Relaxed structures from a DFT study of an O vacancy near the interface of amorphous Al2O3 on monolayer MoS2

They can include metastable forms and reference structures, such as a clean host or a free molecule. Learned potentials proposed many of the starting structures, and made any amorphous part.

A reaction's end (Al60H9Mo16O93S32, charge +1), relaxed in r2SCAN+rVV10:
210
Lattice="12.6898 0 0 0 10.9897 0 0 0 19.6064" pbc="T T T"
S 3.484 1.698 1.526
S 6.646 1.702 1.51
S 9.818 1.7 1.511
S 5.062 4.45 1.519
S 1.889 4.452 1.534
S 8.228 4.451 1.504
S 11.414 4.45 1.504
S 0.314 7.204 1.508
S 3.487 7.193 1.526
S 6.643 7.196 1.524
S 9.811 7.205 1.506
S 1.911 9.938 1.548
S 5.064 9.937 1.531
S 8.229 9.939 1.515
S 11.389 9.943 1.531
S 0.287 1.707 1.582
Mo 1.899 0.786 3.092
Mo 5.069 0.785 3.078
Mo 8.229 0.785 3.066
Mo 11.393 0.782 3.088
Mo 3.482 3.53 3.083
Mo 6.651 3.532 3.074
Mo 9.82 3.544 3.061
Mo 0.297 3.55 3.099
Mo 1.894 6.285 3.078
Mo 5.066 6.273 3.087
Mo 8.234 6.277 3.067
Mo 11.407 6.287 3.051
Mo 0.298 9.028 3.078
Mo 3.485 9.018 3.093
Mo 6.654 9.027 3.084
Mo 9.815 9.03 3.079
S 0.3 1.707 4.648
S 3.491 1.694 4.634
S 6.654 1.702 4.635
S 9.807 1.718 4.615
S 5.07 4.438 4.641
S 8.239 4.448 4.63
S 1.896 4.455 4.644
S 11.392 4.48 4.614
S 0.296 7.191 4.625
S 3.478 7.187 4.648
S 6.658 7.192 4.64
S 9.825 7.193 4.619
S 1.882 9.934 4.634
S 5.069 9.945 4.645
S 8.236 9.95 4.641
S 11.402 9.943 4.64
H 8.186 7.281 6.781
H 9.501 0.782 6.915
O 11.543 3.219 7.217
H 3.503 2.324 7.432
O 2.464 2.494 7.492
O 10.65 8.964 7.643
O 2.599 10.587 7.632
O 9.945 1.004 7.735
O 4.929 2.288 7.739
O 11.414 6.267 7.675
O 8.413 7.097 7.704
O 0.694 8.534 7.71
H 3.596 10.644 7.748
O 0.008 0.384 7.832
O 6.686 4.814 7.839
O 3.85 5.001 8.008
O 0.99 5.218 8.013
Al 11.541 1.757 8.098
Al 11.932 4.593 8.106
Al 0.328 6.88 8.212
Al 10.13 7.438 8.185
Al 2.366 8.89 8.241
Al 12.061 9.727 8.201
Al 1.635 1.082 8.285
Al 5.322 3.905 8.295
Al 2.317 4.09 8.348
O 5.074 10.241 8.313
O 7.404 1.06 8.398
Al 5.73 0.88 8.459
Al 7.076 6.266 8.611
Al 3.91 6.691 8.65
O 5.613 7.33 8.603
Al 8.878 1.296 9.236
O 0.577 2.501 9.219
Al 5.588 8.949 9.36
O 10.785 1.821 9.775
O 2.476 0.904 9.92
O 11.58 4.547 9.853
O 0.078 7.13 9.946
O 10.069 7.073 9.883
O 2.757 3.768 10.042
O 1.907 9.299 9.98
O 12.014 9.83 10.006
O 5.427 3.868 10.146
H 2.043 10.263 10.128
O 5.325 1.149 10.243
O 9.391 10.908 10.231
O 7.545 6.261 10.315
O 3.627 6.322 10.428
O 6.928 9.33 10.428
O 8.091 2.458 10.548
Al 1.739 2.458 10.624
Al 11.828 2.948 10.717
Al 11.437 6.131 10.719
Al 11.116 0.163 10.827
Al 6.313 2.479 10.904
Al 0.393 8.631 10.895
O 4.585 8.769 10.863
Al 3.833 0.864 11.078
Al 3.969 4.665 11.091
Al 8.937 7.088 11.332
Al 8.308 10.069 11.255
O 12.56 1.099 11.413
Al 3.369 7.682 11.571
O 0.605 3.261 11.804
Al 6.805 5.612 11.772
O 9.242 8.739 11.916
Al 5.814 9.782 11.908
Al 8.855 3.06 12.031
O 10.162 5.993 12.03
O 2.852 1.945 12.117
O 10.609 3.338 12.071
O 1.676 7.914 12.085
O 7.148 0.022 12.244
O 12.526 5.662 12.259
O 11.987 8.357 12.347
O 5.252 5.088 12.369
O 4.228 10.698 12.351
O 7.632 4.223 12.525
O 5.842 2.346 12.621
O 2.833 4.536 12.585
O 10.572 10.8 12.551
O 7.765 6.741 12.745
Al 0.663 1.638 12.905
Al 1.01 4.472 13.095
Al 10.911 4.813 13.106
O 8.781 1.817 13.25
Al 0.416 7.137 13.156
O 3.944 7.243 13.235
Al 10.57 9.109 13.161
O 6.234 8.854 13.329
O 1.469 0.135 13.647
Al 10.284 1.06 13.734
Al 7.058 1.225 13.675
Al 3.211 2.812 13.698
Al 6.046 3.861 13.759
Al 3.235 10.901 13.78
Al 3.413 5.673 13.947
O 11.98 1.556 14.102
O 1.466 2.894 14.117
Al 8.128 5.777 14.153
O 1.529 5.905 14.174
O 12.161 4.332 14.329
O 9.578 4.733 14.31
Al 4.899 8.286 14.291
O 4.267 4.001 14.54
O 3.767 1.346 14.644
O 9.442 8.649 14.567
O 12.065 7.152 14.692
O 6.803 2.616 14.849
O 6.585 5.275 14.799
O 3.677 9.539 14.836
O 11.721 9.754 14.832
Al 7.454 9.153 14.874
O 6.881 10.903 14.905
Al 0.305 10.946 15.005
O 9.764 0.439 15.253
Al 12.542 2.83 15.425
O 6.004 8.266 15.637
Al 0.021 5.651 15.684
O 3.759 6.122 15.676
O 8.463 6.575 15.769
Al 10.114 7.168 15.83
Al 12.55 8.401 15.978
O 1.194 9.616 16.031
Al 9.854 4.356 16.065
Al 10.007 9.828 16.097
O 0.52 1.277 16.217
O 10.776 2.834 16.256
Al 4.099 1.463 16.397
Al 4.247 4.503 16.43
O 10.972 5.68 16.409
Al 2.906 9.583 16.438
O 0.631 4.127 16.516
O 8.235 9.646 16.521
Al 6.959 2.779 16.622
Al 7.042 5.521 16.625
O 0.957 7.004 16.648
Al 7.046 0.045 16.741
Al 9.827 1.413 16.724
O 3.296 2.977 16.764
O 8.281 4.144 16.813
O 10.931 8.397 16.794
O 5.721 1.346 16.96
O 5.824 4.134 17.022
Al 2.675 6.714 16.981
O 3.015 0.22 17.163
O 8.139 1.475 17.176
Al 5.566 8.113 17.32
O 3.625 8.224 17.325
O 10.562 0.018 17.518
Al 1.956 3.78 17.585
Al 1.372 0.796 17.659
O 6.293 6.65 17.745
O 2.933 5.204 17.836
O 5.952 9.82 17.815
H 11.349 10.847 18.076
H 5.442 10.259 18.506
O 0.354 10.729 18.547
O 1.505 2.362 18.567
H 0.629 10.164 19.272
H 0.957 2.356 19.378

A reaction's end (Al60H9Mo16O93S32, charge +1), relaxed in r2SCAN+rVV10:
210
Lattice="12.6898 0 0 0 10.9897 0 0 0 19.6064" pbc="T T T"
S 3.629 1.655 1.517
S 6.796 1.653 1.51
S 9.971 1.652 1.515
S 2.035 4.396 1.54
S 5.21 4.397 1.512
S 8.381 4.399 1.504
S 11.566 4.4 1.505
S 3.638 7.141 1.508
S 6.796 7.145 1.514
S 0.462 7.151 1.498
S 9.96 7.156 1.502
S 2.058 9.892 1.53
S 5.215 9.891 1.518
S 8.381 9.892 1.51
S 11.531 9.893 1.53
S 0.432 1.666 1.591
Mo 11.554 6.239 3.048
Mo 2.048 0.744 3.081
Mo 5.214 0.736 3.073
Mo 8.38 0.734 3.067
Mo 11.545 0.731 3.09
Mo 0.448 3.505 3.109
Mo 3.631 3.483 3.083
Mo 6.8 3.484 3.071
Mo 9.972 3.495 3.065
Mo 2.049 6.235 3.067
Mo 5.215 6.223 3.075
Mo 8.384 6.227 3.063
Mo 0.443 8.977 3.062
Mo 3.643 8.963 3.076
Mo 6.803 8.978 3.075
Mo 9.961 8.978 3.08
S 3.636 1.648 4.63
S 0.45 1.656 4.65
S 6.8 1.653 4.632
S 9.962 1.666 4.619
S 2.05 4.418 4.645
S 5.219 4.394 4.637
S 8.387 4.399 4.629
S 11.542 4.439 4.615
S 0.451 7.141 4.613
S 3.633 7.137 4.635
S 6.803 7.143 4.63
S 9.971 7.143 4.619
S 2.042 9.88 4.601
S 5.22 9.894 4.634
S 8.38 9.898 4.637
S 11.551 9.887 4.636
H 2.231 10.613 6.647
H 0.696 8.768 6.678
H 8.253 6.962 6.762
H 8.837 1.506 6.966
O 11.328 3.394 7.235
H 3.215 2.291 7.357
O 2.234 2.591 7.386
O 0.524 8.672 7.628
O 2.224 10.747 7.608
O 11.464 6.383 7.713
O 8.457 6.879 7.706
O 10.484 9.061 7.7
O 12.291 0.582 7.789
O 9.347 1.443 7.777
O 4.714 2.103 7.792
Al 11.086 1.913 8.027
O 6.66 4.575 7.962
O 3.856 4.937 8.022
O 0.997 5.308 7.997
Al 11.939 4.673 8.167
Al 10.114 7.468 8.213
Al 11.873 9.873 8.243
Al 1.275 1.287 8.272
Al 0.394 6.969 8.251
Al 5.24 3.697 8.374
Al 2.265 4.129 8.355
O 4.731 9.967 8.457
Al 7.11 6.063 8.635
O 5.671 7.176 8.591
Al 2.954 9.356 8.599
Al 5.254 0.709 8.711
Al 3.92 6.622 8.691
O 6.888 1.153 9.158
O 0.438 2.743 9.212
Al 5.653 8.738 9.417
Al 8.632 1.442 9.455
O 2.269 1.124 9.723
O 10.665 1.928 9.776
O 11.548 4.713 9.894
O 10.084 7.185 9.922
O 0.16 7.324 9.942
O 2.67 3.858 10.049
O 12.079 9.944 9.999
O 5.276 3.504 10.175
O 2.217 9.648 10.23
O 9.349 10.976 10.202
O 7.594 6.202 10.334
O 6.964 9.349 10.334
O 4.858 0.673 10.488
O 3.688 6.254 10.463
Al 1.675 2.545 10.606
O 8.039 2.604 10.687
Al 11.782 3.057 10.691
Al 11.088 0.25 10.818
Al 11.488 6.304 10.761
Al 6.217 2.031 10.854
O 4.692 8.63 10.9
Al 0.597 8.824 10.902
Al 3.161 0.246 10.979
Al 4.004 4.554 11.079
Al 8.271 10.095 11.223
O 12.498 1.195 11.382
Al 8.939 7.151 11.364
Al 3.442 7.613 11.622
O 0.556 3.334 11.804
Al 6.833 5.644 11.808
Al 5.664 9.966 11.813
O 9.231 8.814 11.924
O 7.07 0.177 12.075
O 2.576 1.726 12.106
Al 8.834 3.153 12.126
O 10.579 3.444 12.073
O 10.208 6.15 12.096
O 1.76 7.927 12.089
O 12.562 5.741 12.238
O 5.296 5.036 12.296
O 12.08 8.471 12.319
O 3.934 10.423 12.424
O 10.57 10.846 12.535
O 5.858 2.325 12.623
O 2.878 4.428 12.598
O 7.681 4.343 12.71
O 7.74 6.82 12.769
Al 0.697 1.641 12.868
Al 1.011 4.492 13.085
Al 10.935 4.898 13.104
Al 0.462 7.196 13.129
Al 10.612 9.15 13.141
O 6.209 9.027 13.24
O 8.785 1.838 13.265
O 4.003 7.181 13.306
Al 3.193 2.747 13.607
O 1.374 0.081 13.695
Al 10.298 1.097 13.731
Al 7.054 1.273 13.657
Al 6.063 3.852 13.709
Al 3.118 10.852 13.869
Al 3.396 5.634 13.999
O 11.987 1.588 14.094
O 1.466 2.905 14.12
Al 8.099 5.742 14.133
O 1.568 5.924 14.125
Al 4.904 8.405 14.21
O 12.185 4.386 14.31
O 9.619 4.787 14.322
O 4.309 3.927 14.481
O 9.455 8.662 14.541
O 3.711 1.324 14.652
O 12.102 7.187 14.655
O 6.823 2.645 14.849
O 6.533 5.287 14.827
Al 7.473 9.168 14.812
O 11.704 9.77 14.836
O 6.931 10.93 14.85
O 3.627 9.516 14.921
Al 0.236 0.012 15.042
O 9.787 0.462 15.249
Al 12.585 2.871 15.396
O 6.01 8.272 15.551
Al 0.039 5.685 15.672
O 8.451 6.581 15.749
O 3.648 5.924 15.802
Al 10.095 7.186 15.801
Al 12.542 8.414 15.964
Al 9.893 4.385 16.059
Al 10.009 9.842 16.076
O 0.507 1.321 16.233
O 10.8 2.861 16.249
O 1.13 9.683 16.167
Al 4.403 4.378 16.259
Al 4.072 1.47 16.408
O 10.992 5.723 16.398
O 0.666 4.159 16.483
Al 2.865 9.558 16.509
O 8.234 9.655 16.483
Al 7.002 2.785 16.616
Al 7.075 5.54 16.624
O 0.965 7.046 16.615
Al 7.051 0.055 16.692
Al 9.845 1.442 16.711
O 3.34 3.044 16.806
O 8.32 4.159 16.805
O 10.92 8.407 16.779
O 5.719 1.349 16.914
O 5.886 4.125 17.07
Al 2.637 6.653 17.107
O 3.004 0.227 17.197
O 8.151 1.475 17.166
Al 5.559 8.112 17.242
O 3.623 8.183 17.338
O 10.571 0.041 17.513
Al 1.962 3.85 17.618
Al 1.35 0.804 17.665
O 6.315 6.681 17.718
O 5.936 9.824 17.737
H 11.342 10.903 18.096
O 2.637 5.316 18.19
H 5.4 10.274 18.4
O 1.507 2.381 18.543
O 0.365 10.847 18.717
H 0.515 9.921 18.91
H 1.007 2.379 19.381

A reaction's end (Al60H9Mo16O93S32, charge +1), relaxed in r2SCAN+rVV10:
210
Lattice="12.6898 0 0 0 10.9897 0 0 0 19.6064" pbc="T T T"
S 3.671 1.669 1.526
S 6.838 1.667 1.526
S 10.009 1.665 1.531
S 2.075 4.418 1.541
S 5.254 4.413 1.524
S 8.422 4.415 1.521
S 11.602 4.417 1.518
S 0.497 7.168 1.513
S 3.678 7.155 1.521
S 6.838 7.16 1.529
S 9.999 7.171 1.521
S 2.095 9.905 1.542
S 5.258 9.906 1.529
S 8.421 9.907 1.529
S 11.566 9.907 1.548
S 0.467 1.676 1.6
Mo 8.42 0.749 3.085
Mo 11.583 0.743 3.106
Mo 2.088 0.759 3.09
Mo 5.254 0.751 3.085
Mo 0.488 3.52 3.112
Mo 3.671 3.499 3.088
Mo 6.84 3.499 3.085
Mo 10.013 3.51 3.081
Mo 5.255 6.238 3.087
Mo 8.425 6.242 3.08
Mo 2.084 6.255 3.081
Mo 11.596 6.254 3.065
Mo 0.48 8.991 3.08
Mo 3.683 8.98 3.085
Mo 6.842 8.993 3.089
Mo 10 8.993 3.099
S 3.674 1.665 4.64
S 6.837 1.668 4.647
S 10.004 1.68 4.636
S 2.088 4.433 4.65
S 5.255 4.408 4.648
S 8.427 4.414 4.645
S 11.587 4.451 4.628
S 0.489 7.161 4.635
S 3.671 7.154 4.646
S 6.841 7.157 4.644
S 10.012 7.157 4.638
S 2.079 9.894 4.609
S 5.256 9.909 4.646
S 0.492 1.672 4.659
S 8.419 9.912 4.656
S 11.594 9.9 4.656
H 2.111 10.621 6.631
H 8.284 6.984 6.787
H 8.833 1.609 6.962
O 11.393 3.384 7.253
H 3.262 2.285 7.385
O 2.276 2.597 7.386
O 2.255 10.814 7.573
O 11.512 6.378 7.736
O 8.485 6.904 7.732
O 10.678 9.019 7.704
O 12.331 0.579 7.811
O 9.337 1.492 7.771
O 4.71 2.091 7.864
O 0.833 8.704 7.911
Al 11.102 1.894 8.018
O 6.693 4.551 8.014
O 3.885 4.92 8.059
O 1.043 5.33 8.061
Al 1.297 1.304 8.248
Al 11.99 4.67 8.195
Al 10.172 7.471 8.227
Al 12.091 9.814 8.238
Al 0.425 7.019 8.279
Al 5.268 3.678 8.422
Al 2.279 4.109 8.365
Al 2.616 9.2 8.446
O 4.745 9.961 8.369
Al 3.902 6.668 8.53
Al 7.129 6.063 8.648
O 5.662 7.14 8.571
Al 5.24 0.651 8.727
O 6.862 1.171 9.211
O 0.491 2.761 9.219
Al 5.641 8.758 9.311
Al 8.632 1.467 9.448
O 2.232 1.058 9.735
O 10.693 1.923 9.769
O 11.54 4.679 9.911
O 10.085 7.176 9.937
O 0.164 7.215 10.026
O 12.099 9.94 10.038
O 2.692 3.835 10.066
O 5.285 3.488 10.23
O 6.976 9.386 10.235
O 9.361 10.988 10.16
O 2.288 9.466 10.26
H 2.457 6.131 10.403
O 7.569 6.229 10.356
O 3.413 6.319 10.45
O 4.857 0.53 10.564
Al 1.686 2.51 10.625
O 8.065 2.626 10.688
Al 11.794 3.04 10.71
Al 11.089 0.26 10.797
Al 11.451 6.255 10.788
O 4.781 8.577 10.827
Al 3.119 0.155 10.935
Al 6.264 1.996 10.889
Al 0.448 8.756 10.949
Al 4.01 4.514 11.106
Al 8.272 10.111 11.155
O 12.492 1.21 11.392
Al 8.922 7.145 11.364
Al 3.29 8.242 11.693
Al 5.715 9.959 11.67
O 0.578 3.328 11.822
Al 6.794 5.7 11.84
O 9.177 8.824 11.899
O 7.08 0.225 12.004
O 2.594 1.666 12.116
Al 8.827 3.188 12.138
O 10.589 3.413 12.101
O 10.142 6.078 12.093
O 1.608 8.041 12.195
O 5.22 5.157 12.297
O 12.509 5.704 12.286
O 11.924 8.37 12.333
O 3.684 10.125 12.359
O 10.555 10.851 12.524
O 5.85 2.338 12.638
O 2.875 4.404 12.578
O 7.631 4.361 12.699
O 7.728 6.852 12.796
Al 0.684 1.642 12.891
Al 1.015 4.48 13.125
Al 10.929 4.872 13.127
Al 10.528 9.155 13.125
Al 0.39 7.168 13.183
O 3.927 7.352 13.203
O 6.184 9.113 13.179
O 8.77 1.856 13.263
Al 3.202 2.751 13.623
O 1.323 0.082 13.711
Al 10.28 1.108 13.723
Al 7.056 1.284 13.656
Al 6.047 3.85 13.771
Al 3.058 10.829 13.829
Al 3.46 5.723 13.852
O 11.967 1.593 14.111
O 1.469 2.893 14.135
Al 8.104 5.747 14.132
O 1.588 5.94 14.081
Al 4.907 8.452 14.166
O 9.6 4.75 14.334
O 12.18 4.376 14.357
O 4.299 3.938 14.488
O 9.415 8.674 14.53
O 3.746 1.278 14.571
O 12.058 7.151 14.716
O 6.542 5.295 14.812
Al 7.49 9.185 14.79
O 6.946 10.938 14.834
O 6.828 2.639 14.862
O 3.652 9.562 14.92
O 11.672 9.758 14.867
Al 0.207 10.985 15.067
O 9.771 0.466 15.242
Al 12.542 2.851 15.426
O 6.032 8.282 15.492
O 3.753 6.068 15.62
Al 12.672 5.653 15.737
O 8.457 6.56 15.754
Al 10.091 7.165 15.834
Al 12.527 8.401 15.997
Al 9.838 4.371 16.087
O 1.136 9.643 16.123
Al 10.006 9.84 16.07
O 0.483 1.307 16.26
Al 4.084 1.435 16.334
O 10.766 2.855 16.271
Al 4.262 4.463 16.338
O 0.623 4.136 16.537
O 10.955 5.692 16.452
Al 2.864 9.569 16.488
O 8.231 9.658 16.48
Al 6.951 2.784 16.63
Al 7.024 5.524 16.608
O 0.966 6.997 16.636
Al 7.052 0.053 16.682
Al 9.818 1.428 16.718
O 3.287 2.956 16.695
O 8.266 4.152 16.831
O 10.899 8.395 16.799
O 5.708 1.334 16.9
Al 2.696 6.678 16.928
O 5.81 4.128 17.027
O 3.004 0.224 17.172
O 8.129 1.476 17.176
Al 5.562 8.12 17.184
O 3.628 8.193 17.299
O 10.562 0.029 17.505
Al 1.983 3.776 17.553
Al 1.372 0.811 17.675
O 6.287 6.686 17.688
O 5.929 9.821 17.706
O 2.949 5.192 17.817
H 11.33 10.868 18.087
H 5.377 10.269 18.357
O 1.56 2.377 18.57
O 0.361 10.81 18.647
H 0.644 10.07 19.186
H 1.03 2.385 19.39

A reaction's end (Al60H9Mo16O93S32, charge +1), relaxed in r2SCAN+rVV10:
210
Lattice="12.6898 0 0 0 10.9897 0 0 0 19.6064" pbc="T T T"
S 3.568 1.718 1.513
S 6.732 1.716 1.507
S 9.904 1.714 1.511
S 1.966 4.458 1.537
S 5.144 4.461 1.511
S 8.315 4.463 1.502
S 11.499 4.463 1.503
S 0.394 7.21 1.495
S 3.571 7.2 1.511
S 6.729 7.207 1.515
S 9.895 7.217 1.502
S 1.996 9.949 1.53
S 5.152 9.952 1.516
S 8.315 9.953 1.509
S 11.465 9.955 1.523
S 0.365 1.727 1.582
Mo 11.492 6.3 3.049
Mo 1.984 0.805 3.073
Mo 5.151 0.798 3.07
Mo 8.314 0.797 3.064
Mo 11.479 0.79 3.084
Mo 3.563 3.545 3.079
Mo 6.734 3.546 3.069
Mo 0.381 3.566 3.104
Mo 9.907 3.558 3.062
Mo 1.978 6.298 3.068
Mo 5.149 6.285 3.076
Mo 8.318 6.29 3.062
Mo 0.374 9.036 3.059
Mo 3.578 9.026 3.075
Mo 6.738 9.039 3.075
Mo 9.897 9.042 3.077
S 0.386 1.715 4.643
S 3.57 1.708 4.623
S 6.735 1.716 4.628
S 9.898 1.727 4.613
S 1.98 4.479 4.642
S 5.152 4.454 4.635
S 8.321 4.462 4.626
S 11.476 4.498 4.615
S 0.382 7.209 4.618
S 3.563 7.2 4.636
S 6.738 7.204 4.631
S 9.908 7.206 4.617
S 1.969 9.939 4.591
S 11.489 9.949 4.633
S 5.154 9.958 4.633
S 8.317 9.96 4.636
H 2.03 10.702 6.568
H 8.369 6.983 6.762
H 8.872 1.532 6.935
H 3.238 2.352 7.305
O 11.43 3.402 7.258
O 2.275 2.681 7.361
O 2.255 10.956 7.479
O 11.563 6.389 7.723
O 8.546 6.927 7.713
O 10.788 9.011 7.68
O 12.365 0.611 7.816
O 9.367 1.47 7.756
O 4.748 2.079 7.777
O 0.972 8.746 7.926
Al 11.114 1.908 8.011
O 6.7 4.6 8.009
O 3.939 4.864 8.038
O 1.106 5.392 8.066
Al 1.308 1.395 8.236
Al 12.053 4.685 8.197
Al 10.233 7.485 8.224
Al 0.453 7.063 8.284
H 3.157 7.707 8.296
Al 12.164 9.842 8.25
Al 5.324 3.632 8.394
Al 2.303 4.145 8.406
O 4.558 9.928 8.447
Al 2.633 9.509 8.514
Al 7.204 6.093 8.637
O 5.729 7.195 8.588
Al 5.216 0.665 8.694
Al 4.133 6.434 8.777
O 6.878 1.098 9.129
O 0.523 2.823 9.208
Al 8.625 1.41 9.418
Al 5.583 8.773 9.395
O 2.289 1.118 9.697
O 10.715 1.914 9.762
O 11.576 4.701 9.906
O 10.12 7.183 9.929
O 0.178 7.28 10.008
O 12.129 9.942 10.032
O 2.737 3.837 10.084
O 5.323 3.446 10.193
O 9.36 10.963 10.174
O 7.632 6.207 10.345
O 6.926 9.371 10.283
O 2.217 9.647 10.25
O 4.865 0.62 10.48
O 3.747 6.21 10.49
Al 1.715 2.534 10.621
O 8.055 2.561 10.664
Al 11.816 3.048 10.699
Al 11.116 0.247 10.787
Al 11.516 6.281 10.776
Al 6.244 1.951 10.873
O 4.681 8.593 10.895
Al 0.597 8.8 10.932
Al 3.16 0.212 10.968
Al 4.062 4.492 11.122
Al 8.259 10.085 11.175
O 12.527 1.216 11.361
Al 8.973 7.141 11.37
Al 3.463 7.578 11.653
O 0.595 3.332 11.814
Al 6.881 5.622 11.818
Al 5.656 9.953 11.794
O 9.222 8.819 11.904
O 7.063 0.184 12.031
O 2.602 1.704 12.101
Al 8.861 3.118 12.099
O 10.605 3.424 12.074
O 10.23 6.132 12.104
O 1.784 7.902 12.108
O 5.347 5.009 12.308
O 12.577 5.715 12.271
O 12.096 8.449 12.352
O 3.939 10.397 12.419
O 10.613 10.837 12.514
O 5.871 2.301 12.636
O 2.92 4.405 12.622
O 7.726 4.313 12.703
O 7.776 6.8 12.783
Al 0.719 1.628 12.867
Al 1.039 4.472 13.108
Al 10.965 4.875 13.113
Al 10.618 9.146 13.126
O 8.806 1.802 13.237
Al 0.479 7.172 13.152
O 6.229 9.016 13.211
O 4.038 7.149 13.321
Al 3.225 2.721 13.62
O 1.392 0.061 13.681
Al 10.325 1.079 13.718
Al 7.08 1.252 13.655
Al 6.102 3.828 13.72
Al 3.135 10.825 13.868
Al 3.425 5.608 14.025
O 12.013 1.571 14.091
O 1.498 2.881 14.127
Al 8.142 5.721 14.141
O 1.599 5.904 14.141
Al 4.942 8.392 14.202
O 12.214 4.359 14.328
O 9.656 4.765 14.336
O 4.348 3.899 14.499
O 9.474 8.648 14.522
O 3.731 1.294 14.655
O 12.12 7.157 14.681
O 6.87 2.62 14.85
O 6.578 5.259 14.83
Al 7.52 9.143 14.803
O 6.963 10.902 14.833
O 3.668 9.497 14.918
O 11.716 9.755 14.851
Al 0.264 10.972 15.038
O 9.805 0.448 15.235
Al 12.612 2.843 15.405
O 6.053 8.248 15.535
Al 0.065 5.656 15.698
O 3.68 5.896 15.817
O 8.491 6.561 15.754
Al 10.14 7.153 15.806
Al 12.57 8.391 15.983
Al 9.927 4.355 16.073
O 1.172 9.646 16.125
Al 10.043 9.822 16.063
O 0.537 1.29 16.232
O 10.832 2.832 16.259
Al 4.431 4.349 16.28
Al 4.099 1.439 16.41
O 11.025 5.69 16.424
O 0.699 4.129 16.497
Al 2.896 9.531 16.503
O 8.267 9.633 16.473
Al 7.036 2.759 16.618
Al 7.111 5.513 16.627
O 0.993 7.018 16.635
Al 7.083 0.028 16.681
Al 9.873 1.412 16.708
O 3.369 3.011 16.817
O 8.353 4.132 16.812
O 10.941 8.383 16.782
O 5.749 1.321 16.902
O 5.921 4.097 17.075
Al 2.669 6.629 17.12
O 3.029 0.198 17.201
O 8.18 1.446 17.166
Al 5.595 8.088 17.228
O 3.659 8.159 17.332
O 10.596 0.009 17.5
Al 1.995 3.823 17.631
Al 1.38 0.787 17.668
O 6.345 6.657 17.71
O 5.968 9.798 17.726
H 11.376 10.852 18.071
O 2.683 5.285 18.195
H 5.436 10.243 18.395
O 1.539 2.356 18.555
O 0.355 10.805 18.651
H 0.603 9.997 19.101
H 1.001 2.357 19.37
